Q: What does DFT (PBEsol) give for Agᵢ in cassiterite (SnO₂) (at the energy minimum of the migration path) (remark: not checked against measurements)?
A: The lowest principal value of the elastic dipole (positive if it expands the crystal) (charge +1, Fermi level at the valence band top) is 12.1 eV, the middle principal value of the elastic dipole (positive if it expands the crystal) (charge +1, Fermi level at the valence band top) is 15.7 eV and the highest principal value of the elastic dipole (positive if it expands the crystal) (charge +1, Fermi level at the valence band top) is 15.7 eV.

Q: What does transition-state theory with Eckart tunneling on PBE0-D3(BJ)//ωB97X-D3(BJ) give for the gas-phase protolytic ligand exchange SiF(CH₃)₂(N(CH₃)₂) + HF → SiF₂(CH₃)(N(CH₃)₂) + CH₄ (remark: the same calculation in ωB97M-V missed its lab check on rates)?
A: The log10 of the rate constant in cm³ molecule⁻¹ s⁻¹ (100 °C, high-pressure limit) is -29.8, the log10 of the rate constant in cm³ molecule⁻¹ s⁻¹ (200 °C, high-pressure limit) is -26.4, the log10 of the rate constant in cm³ molecule⁻¹ s⁻¹ (300 °C, high-pressure limit) is -24.1 and the log10 of the rate constant in cm³ molecule⁻¹ s⁻¹ (400 °C, high-pressure limit) is -22.5.

Q: What does DFT (PBEsol) give for the band of the up-and-down vibration of H bonded to three Co (one mode per cell) at the reacting site after the step aniline → NHPh* + H* (aniline dissociates at a bond to H) on bare Co(0001) (0.8 nm² cell) (remark: not checked against measurements; the product may have lower forms)?
A: The infrared intensity (per cell, field normal to the surface) is 0.6 km/mol.

Q: What does r²SCAN-D4/SMD//B3LYP-D4 give for the aqueous cleavage of the Si-N bond of Si(NH2)F2-NHSiH3 (a cluster model of silicon nitride) by OH⁻ with N(CH3)4⁺ (3 further explicit waters, etchant at 1 mol/L, its parts already together, an alternative to the lowest path found, associative path) (remark: this method missed its lab check; ωB97M-V's Si-N barriers are far below those from measured etch rates)?
A: The Gibbs energy barrier at 25 °C (largest rise from the reactants or any minimum reached first) is 49.1 kJ/mol.

Q: What does DD-PBE0 on HSE06 geometries give for a pair made of antisite carbon on the silicon sublattice and a vanadium-for-silicon substitution in 4H-SiC (space group P6₃mc, hexagonal) (4H polytype, charge -1, spin 1, on the quasi-cubic site of Si and the quasi-cubic site of Si, about C1 symmetry, nucleus: V with 4 C at 2.01 to 2.05 Å, part of the defect and with the most spin) (remark: not checked against measurements)?
A: The quadrupole coupling eQVzz/h of ⁵¹V is -2.46 MHz.

Task: estimate the rev-vdW-DF2 result for Ru(acac)2(CO)2 adsorbed on Ru(0001) precovered with 1.9 acac per nm² (1.59 nm² cell, acac: acetylacetonate) (remark: a rough estimate, and no saddle).
Answer: energy to press the molecule through the layer, relative to the gas 0.32 eV

Q: What does r²SCAN+rVV10 give for the band of the bend of CH bonded to two C and Hf (the 6th highest in wavenumber of 6 such; 3 modes per cell) at the reacting site before the step O-H* + (O)2Hf(C5H5)(NMe2)* → (O)3Hf(C5H5)* + HNMe2 (earlier: HfCp(NMe2)3 binds at O-H and loses NMe2 as HNMe2, then the grafted group loses NMe2 as HNMe2 to another O-H) on amorphous SiO2 with 4.1 OH per nm² (1.5 nm² cell) (remark: such values missed their lab check in r2SCAN+rVV10; one small patch, and a learned potential made the glass)?
A: The harmonic wavenumber (intensity-weighted mean) is 825 cm-1 and the harmonic wavenumber with D in place of H is 628 cm-1.

Q: What does PBE0-D4//rev-vdW-DF2 give for solid Os(C5Me5)(C10H11) (C10H11 has SMILES [CH2-]C(C)=Cc1ccccc1) (molecular crystal, sp. gr. P21/c, Z(primitive) = 4, assumed isotypic with the Ru analogue) (remark: the same calculation in rev-vdW-DF2 missed its lab check on differences between like compounds)?
A: The static sublimation energy (no vibrations) is 104.1 kJ/mol, the sublimation enthalpy at 298 K (estimated as the static energy minus 2RT) is 99.2 kJ/mol and the D4 dispersion part of the static sublimation energy is 122.7 kJ/mol.

Task: estimate the HSE06 ΔSCF on r²SCAN+rVV10 geometries result for a Si atom (bonded to 2 N and 2 C) of intact adsorbed SiMe2(NMe2)2 on hydroxyl-covered anatase TiO₂(001) with a terminal OH density of 4.7 × 10¹⁴ cm⁻² (adsorption density 0.78 nm⁻²) (remark: its lab check passed, but had no case like this; the real surface's full reconstruction is left out; at best metastable, as a reacted form is lower).
Answer: core-level Si 2p3/2 binding energy (from the vacuum level of the adsorbate-free surface, calibrated to one measured line) 106.19 eV

Task: estimate the r²SCAN molecular dynamics result for one impact of a neutral 25 eV He atom on bare W(100) (incident along the normal, on a line that passes 1.63 Å from W at the top and 1.06 Å from W 1.5 Å below the top, slab at 0 K, depths below the host's highest atom, negative above it) (remark: one trajectory, not a mean).
Answer: kinetic energy of the projectile (at 0.4 fs) 24.95 eV, kinetic energy of the projectile (at 2.3 fs) 24.83 eV, kinetic energy of the projectile (at 4.1 fs) 24.53 eV, kinetic energy of the projectile (at 6 fs) 23.82 eV, kinetic energy of the projectile (at 8 fs) 22.28 eV and kinetic energy of the projectile (at 10 fs) 20.29 eV

Q: What does DFT (PBEsol) give for Ru substituting for Si at the coincidence interface of Si-terminated CoSi2(111) with Ru(0001) (areal solute density 1/0.86 nm⁻², commensurate 7:13 surface cells, θ = 5.2°, ε(Ru) = 2%, 2%) (remark: not checked against measurements; an idealized interface, with no sites tried inside the Ru; the solute relaxes over 1 Å off that site)?
A: The segregation energy from a substitutional site in bulk CoSi2 (negative if bound) (most stable site) is -0.23 eV.

Q: What does r²SCAN+rVV10 give for O/Nb(100) (single adatom)?
A: The distance to the nearest Nb atom (at the easiest hop's saddle) is 1.96 Å, the height above the clean surface's outermost atom (at the easiest hop's saddle) is 1.23 Å, the Bader charge (at the easiest hop's saddle) is -1.19 e and the magnitude of its Hirshfeld spin moment (at the easiest hop's saddle) is 0.00 μB.